First-principles data

formula & symmetry & system & method & work function φ [eV] \\
\hline
Co2PdNi(1 1 0) & Pmmm & 6.2 Å film & PBE & 4.88 \\